Simulation summary

* CrCoAs [P-62m]: r²SCAN net magnetic moment μ 1.42 μB/atom
* Ba2CrTaO6 [P63/mmc]: r2SCAN+U net magnetic moment μ 0.00 μB/atom
* RhSn4S8 [No. 166]: r²SCAN net magnetic moment μ 0.05 μB/atom
* La3Ga4AmO12 [No. 6]: r²SCAN net magnetic moment μ 0.30 μB/atom
* Sc6Sb2P [No. 189]: r²SCAN net magnetic moment μ 0.23 μB/atom
* AmMg2H6 [No. 123]: r²SCAN net magnetic moment μ 0.00 μB/atom
* RbNp2F7 [No. 65]: r²SCAN net magnetic moment μ 0.00 μB/atom
* Y3CoAl [C2/m]: r²SCAN net magnetic moment μ 0.00 μB/atom
* Nb3V [Cmcm]: r²SCAN net magnetic moment μ 0.00 μB/atom
* Ba4CePu3O12 [Im-3m]: r²SCAN net magnetic moment μ 0.00 μB/atom
* ordered MnBr0.5Cl2.5 [No. 38]: r2SCAN+U+rVV10 net magnetic moment μ 1.00 μB/atom
* LaMnCo2 [No. 166]: r²SCAN net magnetic moment μ 0.00 μB/atom